{"formula": "RbCaCl3", "sg": "P4/mbm, tetragonal", "case": "(100) facet, film thickness 3.7 Å", "xc": "WC", "CBM depth below vacuum [eV]": 1.5}
{"formula": "Al2AsBi", "sg": "I-42d, tetragonal", "case": "(110) facet, film thickness 8.5 Å", "xc": "HSE12+SOC", "CBM depth below vacuum [eV]": 3.8}
{"formula": "InGa2As2Sb", "sg": "Imm2", "case": "(100) surface, 6.3 Å film", "xc": "HSE", "CBM depth below vacuum [eV]": 4.4}
{"formula": "MnZnF4", "sg": "P2_1/c, monoclinic", "case": "(010) facet, film thickness 9.6 Å", "xc": "HSEsol", "remark": "not the ground state", "CBM depth below vacuum [eV]": 4.0}